Calculated properties

At the ωB97X-D3(BJ) level, gaseous TaH(CH3O)4 shows a μ of 1.76 D. According to PBE0-D3(BJ), gaseous SiH2(PH3) has a μ of 3.55 D, an ε_HOMO of -6.01 eV, a calculated E_gap (HOMO-LUMO) of 5.19 eV, an E_ZPE of 109.8 kJ/mol, a standard entropy S° at 298 K of 283 J/(mol K) and a harmonic IR peak position of the most intense band of 2021 cm-1.